When the (100) surface of K2PtSb2 (Cmcm) (10.3 Å film) is calculated with r2SCAN meta-GGA, the electron work function is 3.15 eV.
When a slab cut parallel to the (11-20) plane of RhCo3Pt (≈8 Å thick, Rh → Ir substitution at the outermost Rh sites) is calculated with DFT (PBEsol), the electron work function is 4.85 eV.
When Rh at the Sn position (Rh_{Sn}) (6-fold site) in Pt2Sn3 (P63/mmc, #194) (dopant: Rh, 5.56%) is calculated with r2SCAN meta-GGA, the D(E) averaged from about 0.4 eV below to about 0.4 eV above E_F is 0.365 states/eV per atom.
When V8Ni7Rh (Imm2) is calculated with r2SCAN meta-GGA (remark: doubtful: the cell and its end members may not have kept one structure), the mixing enthalpy with respect to Cmmm VRh and Cmmm VNi is 12.14 meV per atom.
When Cu2Al3 (P-3m1, #164) is calculated with r2SCAN meta-GGA, the lattice parameter a is 4.102 Å and the cell length c is 4.994 Å. In experiments on Cu2Al3 (P-3m1), a = 4.106, c = 5.094 Å (τ3).
We ran r2SCAN meta-GGA on Mg at the Li position (Mg_{Li}) in LiO (C2/m, #12) (dopant: Mg, 12.5%) and found that its total spin magnetic moment of the cell is 1 μ_B and its largest local magnetic moment (spin contribution) is 0.473 μ_B.
When CsAuSe3 (C2/c, #15) is calculated with DFT-LDA (remark: doubtful: it includes the strain energy of another functional's geometry), the E_form is -0.35 eV/atom.
When Nb8Fe (Fmmm, #69) is calculated with DFT (PBEsol) (remark: without LO-TO splitting), the highest-frequency Γ mode without LO–TO splitting is 223 cm⁻¹.